Calculated properties

We ran r²SCAN on FeLiP in P4/nmm, no. 129 and found that its max. atomic moment is 2.37 μ_B, its saturation magnetic polarisation J_s is 0.00 T, its spin polarization ratio at the Fermi energy (absolute value) is 0.00 % and its lowest energy among non-FM spin configurations, referenced to FM is -168 meV per magnetic atom. When AlTi6C4 in Cmcm, no. 63 is calculated with HSE06, the computed energy band gap is 0.00 eV. We ran r²SCAN on a sulfur interstitial defect in Ni3Fe7 in C2/m, no. 12 and found that its binding energy (BE) of one additional S atom is -1.32 eV, its ΔV_rel(S_i) is 17.8 Å3 and its net spin moment change of the simulation cell after inserting one sulfur atom is -1.29 μ_B. We ran r²SCAN on a (001) slab of ZnPtSr in Cmcm, no. 63 and found that its surface energy σ is 0.68 J/m². We ran RPBE on the (0001) surface of KGdCu2P2 in P-3m1 and found that its H adsorption energy (RPBE) is 0.35 eV, its S adsorption energy (RPBE) is -0.40 eV and its difference in energy of adsorption (H minus S) at the GGA-RPBE level is 0.75 eV. We ran r²SCAN+rVV10 on TiC2O6 in Pa-3, no. 205 and found that its E_ST(h⁺) is 0.537 eV and its depth of the in-gap state of the self-trapped hole is 1.70 eV. When TiSc2O5 in C2/m, no. 12 is calculated with r²SCAN+rVV10, the computed energy band gap is 2.79 eV. We ran r²SCAN on a (001) slab of Ag4CuLi3 in I4/mmm, no. 139 and found that its surface energy σ is 0.82 J/m².